Simulation summary

LDA predicts that WSO2 in P4/mmm (remark: doubtful: it includes the strain energy of another functional's geometry) has an excess enthalpy over a mechanical mixture of Pm-3m WO3 and Pm-3m WS3 of -12.30 meV per atom.